Calculations on a Ga atom (bonded to 5 O; 3.35 Å from the defect) at interstitial H (charge +1; as a hydroxyl; nearest metals Ga at 2.4 Å, Zn at 2.5 Å, Ga at 3.2 Å, Ga at 3.3 Å and In at 3.4 Å) in InGaZnO4 quenched into the amorphous state at 270 K ps⁻¹ with LAK on r2SCAN geometries (remark: such values missed their lab check; a learned potential made the glass; the sign means little, as η is near 1) yield a C_Q(⁷¹Ga) of -19.8 MHz.
Calculations on a Ga atom (bonded to 4 O; 3.92 Å from the defect) at interstitial H (charge -1; as a hydroxyl; nearest metals Zn at 2.4 Å, Zn at 2.4 Å, Zn at 2.6 Å, Zn at 2.7 Å and Zn at 3.2 Å) in amorphous Ga-Zn oxide (Ga:Zn = 1:1) with DFT-r2SCAN (remark: such values missed their lab check; a learned potential made the glass; metals trap two of the electrons; includes a lasting rearrangement of the glass) yield a C_Q(⁷¹Ga) of -9.6 MHz and a quadrupolar asymmetry of 0.74.
With LAK on r2SCAN geometries, we obtain for a Ga atom (bonded to 4 O; 3.64 Å from the defect) at an O vacancy holding two H (charge +2; as one H on metal and a hydroxyl; the missing O was bonded to 2 Ga and 1 Zn; nearest metals Ga at 1.6 Å, Zn at 2.7 Å, Ga at 2.8 Å, Ga at 2.8 Å and Ga at 3.1 Å) in amorphous phase of In-Ga-Zn-O with 1:2:1 cation stoichiometry (remark: such values missed their lab check; a learned potential made the glass; the sign means little, as η is near 1) a C_Q(⁷¹Ga) of -18.7 MHz.
With LAK on r2SCAN geometries, we obtain for a Ga atom (bonded to 4 O at 1.77 to 1.89 Å) in amorphous phase of In-Ga-Zn-O with 1:3:6 cation stoichiometry (quenched structure 6, no defects) (remark: such values missed their lab check; a learned potential made the glass) a C_Q(⁷¹Ga) of -19.4 MHz.
With DFT-r2SCAN, we obtain for a Ga atom (bonded to 5 O; 3.92 Å from the defect) at an O vacancy holding one H (charge +1; as H on metal; the missing O was bonded to 2 Ga and 1 Zn; nearest metals Ga at 1.6 Å, Zn at 1.9 Å, Ga at 2.1 Å, Zn at 3.4 Å and Zn at 3.7 Å) in a-GaZnO (Ga:Zn = 2:1) (remark: such values missed their lab check; a learned potential made the glass) a C_Q(⁷¹Ga) of -21.7 MHz and a quadrupolar asymmetry of 0.68.
With HSE06 on r2SCAN geometries, we obtain for a Ga atom (bonded to 5 O; 1.85 Å from the defect) at an O vacancy (charge 0; the missing O was bonded to 2 In and 2 Ga; nearest metals In at 1.8 Å, Ga at 1.8 Å, In at 2.1 Å, Ga at 2.3 Å and Ga at 3.7 Å) in a-InGaO (In:Ga = 2:1) (remark: such values missed their lab check; a learned potential made the glass) a C_Q(⁷¹Ga) of 13.5 MHz.
Calculations on a Ga atom (bonded to 4 O; 2.50 Å from the defect) at interstitial H (charge -1; as a hydroxyl; nearest metals Ga at 2.5 Å, Ga at 2.6 Å, In at 2.7 Å, In at 3.2 Å and Ga at 3.2 Å) in a-InGaO (In:Ga = 1:2) with DFT-r2SCAN (remark: such values missed their lab check; a learned potential made the glass; metals trap two of the electrons, and in HSE06 such forms are almost never as stable as charge +1) yield a C_Q(⁷¹Ga) of -18.4 MHz and a quadrupolar asymmetry of 0.57.
With DFT-r2SCAN, we obtain for a Ga atom (bonded to 4 O; 3.37 Å from the defect) at an O vacancy holding one H (charge -1; as H on metal; the missing O was bonded to 3 Ga; nearest metals Ga at 1.6 Å, Ga at 1.9 Å, Ga at 2.1 Å, Ga at 3.2 Å and Ga at 3.4 Å) in Ga2O3 in the amorphous phase (remark: such values missed their lab check; a learned potential made the glass; metals trap two of the electrons; the sign means little, as η is near 1) a C_Q(⁷¹Ga) of -11.9 MHz and a quadrupolar asymmetry of 0.98.
Calculations on a Ga atom (bonded to 5 O; 2.76 Å from the defect) at an O vacancy (charge 0; the missing O was bonded to 2 In and 2 Ga; nearest metals Ga at 1.6 Å, In at 1.8 Å, In at 2.5 Å, Ga at 2.8 Å and Zn at 2.9 Å) in amorphous In-Ga-Zn oxide (In:Ga:Zn = 2:3:1) with DFT-r2SCAN (remark: such values missed their lab check; a learned potential made the glass) yield a C_Q(⁷¹Ga) of 14.7 MHz and a quadrupolar asymmetry of 0.13.
Calculations on a Ga atom (bonded to 4 O; 2.33 Å from the defect) at interstitial H (charge +1; as a hydroxyl; nearest metals Ga at 2.3 Å, Zn at 2.3 Å, Ga at 2.7 Å, Ga at 3.0 Å and Ga at 3.6 Å) in amorphous Ga-Zn oxide (Ga:Zn = 5:1) with LAK on r2SCAN geometries (remark: such values missed their lab check; a learned potential made the glass) yield a C_Q(⁷¹Ga) of 11.8 MHz.
Calculations on a Ga atom (bonded to 4 O; 3.56 Å from the defect) at an O vacancy holding two H (charge 0; as two H on metals; the missing O was bonded to 2 In and 2 Ga; nearest metals Ga at 1.6 Å, Ga at 1.9 Å, In at 2.9 Å, In at 3.4 Å and In at 3.5 Å) in amorphous phase of In-Ga-Zn-O with 3:2:1 cation stoichiometry with LAK on r2SCAN geometries (remark: such values missed their lab check; a learned potential made the glass; includes a lasting rearrangement of the glass) yield a C_Q(⁷¹Ga) of 14.1 MHz.
Calculations on a Ga atom (bonded to 4 O; to 5 O without the defect; 3.23 Å from the defect) at interstitial H (charge -1; as H on metal; nearest metals Ga at 1.7 Å, Zn at 1.9 Å, Ga at 2.5 Å, Ga at 2.6 Å and Ga at 3.2 Å) in amorphous In-Ga-Zn oxide (In:Ga:Zn = 1:4:1) with LAK on r2SCAN geometries (remark: such values missed their lab check; a learned potential made the glass; usually not the lowest form at this charge) yield a C_Q(⁷¹Ga) of 15.5 MHz.
Calculations on a Ga atom (bonded to 4 O; 3.44 Å from the defect) (the higher in coupling of 2 such) at an O vacancy with one H 2.2 Å away (charge -1; as H on metal; the missing O was bonded to 3 Ga; the metals nearest to the vacant site are Ga at 1.5 Å, Ga at 1.6 Å, Ga at 2.2 Å, In at 3.2 Å and Ga at 3.4 Å) in a-InGaO (In:Ga = 1:5) with LAK on r2SCAN geometries (remark: such values missed their lab check; a learned potential made the glass; metals trap two of the electrons, and in HSE06 such forms are almost never as stable as charge +1) yield a C_Q(⁷¹Ga) of 11.1 MHz.
With r2SCAN with semicore states, we obtain for a Ga atom (bonded to 4 O at 1.82 to 1.88 Å) in a-InGaO (In:Ga = 1:1) (quenched structure 5, no defects) (remark: such values missed their lab check; a learned potential made the glass) a C_Q(⁷¹Ga) of 36.7 MHz.